DFT results

LaPd [Cmcm, orthorhombic]
functional: r²SCAN
remark: not checked against measurements
La s contribution to the projected density of states at the Fermi level: 11 %
PDOS_La-p(EF)/ΣPDOS(EF): 2 %
La d contribution to the projected density of states at the Fermi level: 64 %
lanthanum f character at the Fermi level (normalized to the summed PDOS): 6 %
Pd s contribution to the projected density of states at the Fermi level: 5 %
PDOS_Pd-p(EF)/ΣPDOS(EF): 4 %

LuOs2Si2 [I4/mmm]
functional: r²SCAN
remark: not checked against measurements
Si s contribution to the projected density of states at the Fermi level: 2 %
PDOS_Si-p(EF)/ΣPDOS(EF): 11 %
Si d contribution to the projected density of states at the Fermi level: 1 %